First-principles data

Calculations on MoV2S6 (R-3) with rVV10+SOC yield a theoretical band gap of 0.00 eV.

With DD-PBE0, we obtain for CdZn2STe2 (Imm2) a theoretical band gap of 1.52 eV.

Calculations on Ni4InSn7 (P-43m) with SCAN yield a theoretical band gap of 0.00 eV.

Calculations on BaAu2SnSe4 (I222) with DFT-HSE06 yield a theoretical band gap of 1.60 eV.

With HSE12s+SOC, we obtain for Rh3Cd2Sb (P-3m1) a theoretical band gap of 0.00 eV.

With DD-r2SCANH+SOC, we obtain for CaSc2O4 (Fd-3m) a theoretical band gap of 6.85 eV.

With DD-RSH-CAM, we obtain for RbScSe2 (P-3m1) (in the KScSe2 lattice) a theoretical band gap of 2.86 eV.

Calculations on In3Ga2P2Bi3 (C2) with DFT-HSE06 yield a theoretical band gap of 0.00 eV.

Calculations on Tl2BaSn2Te4 (C2/m) with DFT-PBEsol yield a theoretical band gap of 0.20 eV.

Calculations on Ra2ZnTeO6 (Fm-3m) with HISS yield a theoretical band gap of 3.64 eV.

With HSE03, we obtain for Hf2Nb3V3S12 (P1) a theoretical band gap of 1.16 eV.

Calculations on Cd4Hg3S6Se (R3m) (at 1 GPa) with DFT-PBEsol yield a theoretical band gap of 0.00 eV.

Calculations on Ba2AuP (Fm-3m) ((111) biaxial strain, ε∥ = +1.5%, ε⊥ = 0) with DFT-HSE06 yield a theoretical band gap of 1.01 eV.

Calculations on TiSn3Se8 (P2/m) (+2.4% uniaxial strain along [100]) with HSE06+D3(BJ) yield a theoretical band gap of 0.00 eV.

With DFT-HSE06, we obtain for MgZnSe2 (R-3m) (biaxially strained by +2% in the (0001) plane) a theoretical band gap of 1.15 eV.

Calculations on wurtzite BeTe (biaxially strained by +1.2% in the (0001) plane) with DFT-r2SCAN yield a theoretical band gap of 2.57 eV. In experiments on unstrained BeTe (zinc blende, F-43m), the band gap is 2.8 eV (300 K, indirect, optical reflection).

Calculations on BaGa3Cd (I4mm) with HISS yield a theoretical band gap of 0.00 eV.

With DD-RSH-CAM, we obtain for MgAl2O4 (Cmcm) a theoretical band gap of 9.29 eV.

With DFT (LDA), we obtain for GeBiTe3 (R-3) a theoretical band gap of 0.00 eV.

Calculations on RbInO2 (R-3m) with GW (G0W0 from PBEsol) yield a theoretical band gap of 3.44 eV.

Calculations on CsInSe2 (I-4m2) with DD-r2SCANH yield a theoretical band gap of 2.47 eV. Experimentally, CsInSe2 (phase not stated) has a band gap of 2.81 eV.

Calculations on Hg3Se2Cl2 (I2_13) (in the Hg3Te2Cl2 lattice) with DFT-HSE06 yield a theoretical band gap of 2.87 eV. As measured, unstrained Hg3Se2Cl2 (I213) has a band gap of 3.2 eV.

With DFT-r2SCAN, we obtain for TiSnS3Se (C2/m) a theoretical band gap of 0.00 eV.

With DFT-HSE06, we obtain for Cd3Pt2Au (P4/mmm) a theoretical band gap of 0.00 eV.